Calculated properties

Calculations on W on Si's site in 4H-SiC (P63mc) (4H polytype, quasi-cubic (k) Si site, charge +2, no free-carrier scattering, 1e20 defects/cm³, averaged over directions) with HSE06 (partly with r2SCAN force constants) + T-matrix and Boltzmann transport (remark: the same calculation in r2SCAN missed its lab check on dopants that give free carriers; from a small supercell, whose images affect the defect strongly) yield a LTC at 300 K with the defect modelled solely by its mass difference ΔM of 147 W/mK.